Simulation summary

RuAl (ruthenium monoaluminide) (#221), Cu on Ru's site at the antiphase boundary on (110), with a shift of 1/2[1-11], after sliding sideways from the ideal structure by PBEsol on r2SCAN geometries (remark: not checked against measurements) -> segregation energy (on the site nearest the fault plane, negative if bound) 0.425 eV, segregation energy (on the lowest site near the fault, negative if bound) -0.011 eV
Ru (ruthenium metal) (#194), Ag on Ru's site at the top of the slip by 1/3[1-100] on (0001) by r2SCAN meta-GGA (remark: not checked against measurements; the reference site may not be converged) -> segregation energy (on the site nearest the fault plane, negative if bound) -0.744 eV, change in the fault energy per 1% of sites (estimated for a dilute random solution) -31.3 mJ/m²
Si (elemental silicon) (#227), In on Si's site at the intrinsic stacking fault on (111), charge -1 by r2SCAN (VASP) (remark: not checked against measurements) -> segregation energy (on the site nearest the fault plane, negative if bound) -0.110 eV
Ge (germanium) (#227), Zr on Ge's site at the coherent twin boundary on (111), charge 0 by HSE06 on r2SCAN geometries (VASP) (remark: not checked against measurements; a lower structure may be missing) -> segregation energy (on the site nearest the fault plane, negative if bound) -0.095 eV, segregation energy (on the lowest site near the fault, negative if bound) -0.462 eV